1. a shorted capacitor of polar (Pca21) ZrO2 (001) between RhAl(110) electrodes, 8 cation planes thick, CsCl-type RhAl strained to fit the film, abrupt single-domain model, polarization counted from cubic fluorite, at the interface that the polarization points toward: r2SCAN+rVV10 (remark: not checked against measurements; the film reconstructed here) surface density of contacts between the film's Zr and the electrode's Rh 12.5 per nm², shortest Zr(film)–Rh(electrode) distance 2.76 Å, mean interfacial bond length between film Zr and electrode Rh 3.09 Å, surface density of contacts between the film's Zr and the electrode's Al 13.8 per nm², shortest Zr(film)–Al(electrode) distance 2.94 Å, mean interfacial bond length between film Zr and electrode Al 3.16 Å